Simulation summary

crystal, symmetry, functional, result
Ga4Al2SbAs5, P3m1, GFN1-xTB (tight binding), shear modulus (Hill average) 19.21 GPa; Young's modulus (Hill average) 52.00 GPa; elastic constant C11 82.56 GPa; elastic constant C12 59.35 GPa; elastic constant C13 31.75 GPa; elastic constant C33 122.2 GPa
Ta₂SiGe₃, Amm2, PET-OMat-S (machine-learned potential), shear modulus (Hill average) 98.39 GPa; Young's modulus (Hill average) 241.3 GPa
Zr₃TaSi₂Ge₂, Pm, PET-MAD-S 1.6 (machine-learned potential), shear modulus (Hill average) 79.58 GPa; Young's modulus (Hill average) 200.1 GPa; Poisson's ratio (Hill average) 0.257; longitudinal speed of sound in a polycrystal 5.591 km/s; transverse speed of sound in a polycrystal 3.197 km/s; elastic Debye temperature 407.4 K
Ge7Si, P3m1, MACE-MPA-0 (machine-learned potential), shear modulus (Hill average) 44.91 GPa; Young's modulus (Hill average) 112.6 GPa; elastic constant C11 137.5 GPa; elastic constant C12 50.21 GPa; elastic constant C13 37.14 GPa; elastic constant C33 161.7 GPa